DFT results

compound; symmetry; theory; c33 [GPa]; c44 [GPa]; Poisson's ratio νH in the Hill approximation; speed of sound (longitudinal, polycrystalline) [km s⁻¹]; transverse acoustic velocity vT in polycrystalline form [km s⁻¹]; Debye temperature (elastic) [K]
TiTe4; P4/mcc; DFT-PBEsol; 43.01; 17.52; 0.241; 3.155; 1.844; 201.2